Computed values

## Na3Ni2OsO6 [#12]
r2SCAN+U shifted to the HSE06 gap results
refractive index at 589 nm (perpendicular to the ab plane): 2.01
refractive index at 589 nm (along b): 2.25
refractive index at 589 nm (along a): 2.27

## PbHfBr6 [#12]
r2SCAN shifted to the HSE06 gap+SOC results
refractive index at 589 nm (along b): 2.14
refractive index at 589 nm (at 22° from c): 2.31
refractive index at 589 nm (at 38° from a): 2.38

## Li8CrS6 [P63cm]
r2SCAN shifted to the HSE06 gap results
refractive index at 589 nm (across c): 2.36
refractive index at 589 nm (along c): 2.24

## Fr2KMnF6 [#139]
r2SCAN+U shifted to the HSE06 gap results
refractive index at 589 nm (across c): 1.57
refractive index at 589 nm (along c): 1.53

## CsZnBr3 [#12]
r2SCAN+rVV10 shifted to the HSE06 gap results
refractive index at 589 nm (at 42° from a): 1.78
refractive index at 589 nm (along b): 1.82
refractive index at 589 nm (at 42° from c): 1.82

## KAcPo2 [#166]
r2SCAN shifted to the HSE06 gap+SOC results
refractive index at 589 nm (across c): 3.54
refractive index at 589 nm (along c): 2.97

## SiAsTe3 [#148]
r2SCAN+rVV10 shifted to the HSE06 gap results
refractive index at 589 nm (across c): 5.19
refractive index at 589 nm (along c): 5.63

## Li2PbGeSe4 [#8]
r2SCAN shifted to the HSE06 gap+SOC results
refractive index at 589 nm (at 58° from a): 3.19
refractive index at 589 nm (at 18° from c): 3.26
refractive index at 589 nm (along b): 3.57

## CsAsSe2 [#61]
r2SCAN+rVV10 shifted to the HSE06 gap results
refractive index at 589 nm (along a): 2.78
refractive index at 589 nm (along b): 2.62
refractive index at 589 nm (along c): 2.82

## Rb4BeAs2 [#166]
r2SCAN+rVV10 shifted to the HSE06 gap results
refractive index at 589 nm (across c): 2.36
refractive index at 589 nm (along c): 2.81

## Na4TbY3Te8 [#166]
r2SCAN+rVV10 shifted to the HSE06 gap results
refractive index at 589 nm (across c): 3.03
refractive index at 589 nm (along c): 2.74

## RhF5 [#15]
r2SCAN+rVV10 shifted to the HSE06 gap results
refractive index at 589 nm (at 53° from a): 1.93
refractive index at 589 nm (along b): 2.24
refractive index at 589 nm (at 30° from c): 2.34

## Mg2NbN3 [#36]
r2SCAN shifted to the HSE06 gap results
refractive index at 589 nm (along a): 2.44
refractive index at 589 nm (along b): 2.33
refractive index at 589 nm (along c): 2.37

## BiF5 [C2/c]
r2SCAN+rVV10 shifted to the HSE06 gap results
refractive index at 589 nm (at 44° from c): 1.57
refractive index at 589 nm (along b): 1.66
refractive index at 589 nm (at 29° from a): 1.69

## C10H14N2O4Se [#4]
r2SCAN+rVV10 shifted to the HSE06 gap results
refractive index at 589 nm (at 17° from c): 1.73
refractive index at 589 nm (along b): 1.77
refractive index at 589 nm (at 17° from a): 1.85

## Sr3Fe2RhO9 [#164]
r2SCAN+U shifted to the HSE06 gap results
refractive index at 589 nm (across c): 2.14
refractive index at 589 nm (along c): 3.14